Computed values

Compound	Symmetry	System	Method	Result
zinc-blende gallium arsenide	-	Cu_Ga, defect charge of -2	HSE06	on-site IFC of Cu (isotropic) 6.2 eV/Å²
wurtzite zinc oxide	-	Cu_i, defect charge of +1	PBEsol	on-site IFC of Cu (softest axis) 2.2 eV/Å²; on-site IFC of Cu (intermediate axis) 10.3 eV/Å²; largest eigenvalue of the on-site force-constant matrix of Cu 32.8 eV/Å²
β-silicon carbide	-	Cu_i, defect charge of +1	PBEsol	on-site IFC of Cu (isotropic) 14.9 eV/Å²
cubic boron arsenide	F-43m	Cu_i, defect charge of +1	PBEsol	on-site IFC of Cu (isotropic) 6.6 eV/Å²